DFT results

formula; space group; system; theory; remark; result
IrAl; Pm-3m; freestanding 0.49-nm-diameter nanowire oriented along the [110] direction, wire stoichiometry Al3Ir3, 6 atoms in the 1D unit cell, temperature 300 K, axial current flow; r2SCAN meta-GGA; "not checked against measurements; magnetic here, unlike the bulk, perhaps spuriously; functionals differ widely on its moments; its moments gain little, and may vanish with more k-points; very sensitive to the Fermi level"; "conductance in the ballistic limit (Fermi energy shifted by -0.2 eV) 2.57 G₀; conductance in the ballistic limit (Fermi energy shifted by -0.1 eV) 2.45 G₀; conductance in the ballistic limit (Fermi energy shifted by +0.1 eV) 1.80 G₀; conductance in the ballistic limit (Fermi energy shifted by +0.2 eV) 2.80 G₀"
A-lanthana; -; nitrogen-on-oxygen substitution, charge 0, spin 1/2, on the O site with 6 La at a mean 2.73 Å, about D3d symmetry, nucleus: O with 4 La at 2.37 to 2.43 Å, 3.14 Å from the atom with the most spin, mean of 6 alike; DD-PBE0 on HSE06 geometries; -; "¹⁷O isotropic hyperfine coupling constant -0.72 MHz; ¹⁷O anisotropic HFCC A_aniso (A∥ = A_iso + 2A_aniso) -1.23 MHz; quadrupolar coupling constant χ of oxygen-17 -0.31 MHz; integrated spin magnetization in the atom's Voronoi volume 0.006 electrons"
gas-phase reaction Pt(PMe3)3 → Pt(PMe3)2 + PMe3; -; -; a collision-limit estimate on ωB97M(2)//PBE0-D3(BJ); not checked against measurements; "log10 of the upper limit to the high-pressure-limit rate constant (s⁻¹) at 200 °C 6.5; log10 of the upper limit to the high-pressure-limit rate constant (s⁻¹) at 300 °C 8.5; log10 of the upper limit to the high-pressure-limit rate constant (s⁻¹) at 400 °C 10.0"
rutile stannic oxide; -; magnesium-on-tin substitution, direction-averaged, q = -2, n_def = 1e20 cm⁻³, carrier-phonon scattering not included; r²SCAN + T-matrix and Boltzmann transport; "this method missed its lab check on dopants that give free carriers; the defect's scattering is probably a little low"; "suppression of the phonon thermal conductivity at 300 K 21 %; thermal resistivity increment ΔW (300 K) 5.5 m K/kW"
Mo atom inserted into amorphous W36Si14N50; -; relaxation started from the biggest holes in the network, averaged over sites; r2SCAN meta-GGA; "not checked against measurements; a learned potential made the glass; the glass settled further at some sites"; formation energy with μ_Mo = E(bulk Mo) 0.32 eV
the reaction COOH* → COH* + O* on Mo(110); -; -; harmonic transition-state theory on optB88-vdW//rev-vdW-DF2; the same calculation in rev-vdW-DF2 missed its lab check on barriers; "log₁₀ of the forward rate constant kf (s⁻¹) at 200 °C 10.4; log₁₀ of the forward rate constant kf (s⁻¹) at 300 °C 10.9; log₁₀ of the forward rate constant kf (s⁻¹) at 400 °C 11.3; log10 of the reverse reaction rate per site in s⁻¹ at unit coverages and 300 °C -2.9"
Al2O3 on (0001) GaN; -; "Al atom (bonded to 4 O at 1.72 to 1.81 Å; 4.6 Å into the amorphous Al2O3 from the interface at the Ga face (0001) of GaN) in a stack"; PBEsol ΔSCF on HSE06 geometries; "atoms' shifts narrowly missed their lab check; one small model of the interface; the glass has partly ordered; the frozen core made Al's shifts 12% off in test molecules"; "EB − ⟨EB⟩ for Al 2p (average taken inside the amorphous Al2O3) -0.18 eV; Al 2p binding energy shift without final-state screening, measured from the average line inside the amorphous Al2O3 -0.17 eV; core-hole screening contribution to the Al 2p shift with respect to the average line in the interior of the amorphous Al2O3 -0.01 eV"
TiC; Fm-3m; H trapped at a vacancy of Ti, H next to 5 Ti, host C displaced off the lattice sites; r²SCAN+rVV10 on rescaled r²SCAN geometries; "not checked against measurements; the lone vacancy reconstructs, with host C displaced off the lattice sites"; "interstitial H–vacancy binding energy without zero-point correction (positive = attractive) 1.82 eV; trapping energy of interstitial hydrogen at the vacancy (positive if trapping is favourable, including r2SCAN zero-point energy) 1.96 eV"
the Σ15 (5-12)[11-2] symmetric tilt grain boundary in CsCl-type RuAl; -; -; r2SCAN meta-GGA; not checked against measurements; "grain boundary energy per unit area 1.732 J m-2; interfacial excess volume per unit area 0.31 angstrom"
amorphous SiO2 with 4.1 OH per nm²; -; "C atom (in a molecule with no bond to the surface; bonded to H, N and C; one of 2 alike) of intact adsorbed pyridine, coverage 0.69 per nm²"; HSE06 ΔSCF on r²SCAN+rVV10 geometries; "its lab check passed, but had no case like this; one small patch, and a learned potential made the glass; the surface is metastable, as it has a lower form"; C 1s core-electron binding energy (CEBE) from the adsorbate-free substrate's vacuum level on a scale anchored to one measured line 291.37 eV
diamond cubic silicon; Fd-3m; hafnium interstitial, charge +1, spin 3/2, about Td symmetry, nucleus: Si with 4 Si at 2.34 to 2.46 Å and 1 Hf at 2.80 Å, 2.8 Å from the atom with the most spin, mean of 6 alike; r²SCAN on HSE06 geometries; the isotropic part lacks core polarization; "isotropic hyperfine interaction with the ²⁹Si nucleus -2.44 MHz; ²⁹Si anisotropic hyperfine parameter b (with A∥ = a + 2b) -4.12 MHz"
antiparallel bilayer of GaS on H-MoTe2 in AbA AccA stacking; -; stacking sequence read from the bottom up, capital letters denote anions, lattice-matched by strain; optB86b-vdW; not checked against measurements; Δφ (electrostatic potential in vacuum, above minus below) 8.8 mV
polar orthorhombic (Pca21) Hf0.5Zr0.5O2 with C on 6.25% of the cation sites; -; 0 GPa, Hf15Zr15C2O64 quasirandom supercell, single configuration; DFT (PBEsol); not checked against measurements; "lattice parameter a 5.238 angstrom; b lattice parameter 5.045 angstrom; lattice constant c 5.057 angstrom"
Si substituting for Al at the metastable form of the Σ5 (310)[001] symmetric tilt grain boundary in θ-CuAl2; -; one solute atom per 0.91 nm²; DFT (PBEsol); not checked against measurements; Rice-Wang change in work of separation per solute atom, solute at its most stable site on either fracture surface (negative if embrittling) -0.10 eV
ZrO2 (polar orthorhombic Pca2₁) doped with Mg on 3.12% of the cation sublattice and charge-balanced by vacancies on 1.56% of O sites; -; ε_biax = +2%, (111) film, one Zr31MgO63 SQS, monodomain, axes: 1 long, 3 along P (P = 0 in fluorite); DFT-LDA; not checked against measurements; "stiffness matrix element C11 302 GPa; stiffness matrix element C22 373 GPa; stiffness matrix element C33 374 GPa; stiffness matrix element C23 123 GPa; stiffness matrix element C13 96 GPa; stiffness matrix element C12 123 GPa"
gas-phase reaction In(OtBu)3 → In(OH)(OtBu)2 + Me2C=CH2; -; -; PBE0-D3(BJ); -; "absolute value of the TS imaginary frequency 1760 cm-1; interatomic distance between carbon and hydrogen in the transition state, for the bond that breaks 1.354 angstrom; interatomic distance between oxygen and carbon in the transition state, for the bond that breaks 1.973 angstrom; TS O-H bond distance (bond being made) 1.262 angstrom"